- Zr5Te (Cmmm), at 8 GPa: HISS softest optical mode frequency at q = 0 (negative if unstable) -99.38 1/cm
- Pb4GeS3Se2 (I4mm): PBEsol (remark: without LO-TO splitting) highest-frequency Γ mode without LO–TO splitting 231 1/cm
- TaPdGe (P-62m): optPBE-vdW average DOS within approximately ±0.2 eV of the Fermi level 0.827 states/eV per atom
- full-Heusler FeCo2In: r2SCAN+rVV10 net spin moment 1.38 μB per atom